First-principles data

Formula	System	Theory	Remark	Result
Σ19 (532)[-111] symmetric tilt grain boundary in bcc Ta	-	r2SCAN	this method missed its lab check; may depend on the cell's size	specific grain boundary energy 1.001 J m⁻²; interfacial excess volume per unit area 0.07 Å
the gas-phase reaction W(OiPr)5 → W(OH)(OiPr)4 + propene	-	r2SCAN-D4//PBE0-D3(BJ)	not checked against measurements	ΔH_rxn at 298 K 71.2 kJ/mol
gaseous 1-C4F8	name: octafluoro-1-butene	PBE0-D3(BJ)//ωB97X-D3(BJ)	this method's mean absolute error is over its lab check's limit	adiabatic EA 0.41 eV
TiOI → TiI + O (gas phase)	-	ωB97M-V//ωB97X-D3(BJ)	not checked against measurements; unsure, as CCSD(T) disagrees	D_0 6.95 eV